Si substituting for In (next to 1 In and 3 Te) in In3GaTeSe3 [P3m1] (1 in 12) was studied in PBE+D3(BJ) (remark: doubtful), where its lattice constant c equals 16.52 Å.

Within PW91, the (010) surface of ZnAs [Pbca] (3.7 Å film) is found to have an ionization potential of 4.79 eV.

an ordered Si0.5Ge0.5(001) slab [No. 51] (H-terminated 5.5 Å slab) was studied in DFT (PBEsol), where its electron affinity equals 3.41 eV.

V_Ir^{0} in rutile-type IrO2 (iridium-rich, 24 atoms/cell) was studied in MS2 (remark: doubtful: it includes the strain energy of another functional's geometry), where its formation energy equals 3.13 eV.

Within DFT (PBEsol), Te_Sb in ordered In0.5Al0.5As0.5Sb0.5 [No. 156] (1 out of 9) (remark: doubtful) is found to have a density of states within about 0.4 eV of the Fermi level of 0.136 states/eV per atom.

Within DFT-LDA, a Ga3PSb2(100) slab [No. 44] (8.3 Å thin film) is found to have a calculated smallest direct gap of 0.926 eV.

Al substituting for Sn in ZnSnO3 [P2/c] (12.5% Al) was studied in r2SCAN meta-GGA (remark: doubtful), where its net spin moment of the cell equals 0.999 μB and its largest spin moment on one atom equals 0.214 μB.

a LuScO3(001) slab [No. 12] (17.6 Å thin film) was studied in PW91, where its calculated band gap equals 3.79 eV.